| Crystal | Space group | System | Theory | Result |
|---|---|---|---|---|
| Sr2Ir3Sn | R-3m | 119Sn Mössbauer spectrum | r²SCAN | Sn IS vs. CaSnO3 or SnO2 1.51 mm/s; Sn quadrupole splitting 0.61 mm/s; Vzz at the Sn nucleus -7.39 ×10²¹ V/m²; EFG asymmetry (Sn) 0.00 |
| rhombohedral Li4Cd2Sn intermetallic | No. 166 | Mössbauer hyperfine parameters of 119Sn | r²SCAN | Sn IS vs. CaSnO3 or SnO2 1.84 mm/s; Sn quadrupole splitting -0.37 mm/s; Vzz at the Sn nucleus 4.46 ×10²¹ V/m²; EFG asymmetry (Sn) 0.00 |
| Au4Al2Sn | R-3m | 119Sn Mössbauer spectrum | r²SCAN | Sn IS vs. CaSnO3 or SnO2 2.37 mm/s |
| Li2CdSnSe4 | Pna21 | 119Sn Mössbauer spectrum | r2SCAN+rVV10 | Sn IS vs. CaSnO3 or SnO2 1.51 mm/s; Sn quadrupole splitting -0.09 mm/s; Vzz at the Sn nucleus 0.96 ×10²¹ V/m²; EFG asymmetry (Sn) 0.86 |
| triclinic Rb2Cd3Sn2S8 (rubidium cadmium tin sulfide) | No. 2 | Mössbauer hyperfine parameters of 119Sn | r2SCAN+rVV10 | Sn IS vs. CaSnO3 or SnO2 1.35 mm/s; Sn quadrupole splitting -0.84 mm/s; Vzz at the Sn nucleus 9.49 ×10²¹ V/m²; EFG asymmetry (Sn) 0.66 |
| hexagonal Mg3In3Sn intermetallic | No. 176 | Mössbauer hyperfine parameters of 119Sn | r²SCAN | Sn IS vs. CaSnO3 or SnO2 2.74 mm/s; Sn quadrupole splitting -0.68 mm/s; Vzz at the Sn nucleus 8.15 ×10²¹ V/m²; EFG asymmetry (Sn) 0.00 |
| orthorhombic Pd2SnBi intermetallic | No. 59 | Mössbauer hyperfine parameters of 119Sn | r²SCAN | Sn IS vs. CaSnO3 or SnO2 1.95 mm/s; Sn quadrupole splitting -0.55 mm/s; Vzz at the Sn nucleus 6.39 ×10²¹ V/m²; EFG asymmetry (Sn) 0.48 |
| orthorhombic DyPdSn intermetallic | No. 62 | Mössbauer hyperfine parameters of 119Sn | r²SCAN | Sn IS vs. CaSnO3 or SnO2 1.66 mm/s; Sn quadrupole splitting -0.97 mm/s; Vzz at the Sn nucleus 11.7 ×10²¹ V/m²; EFG asymmetry (Sn) 0.00 |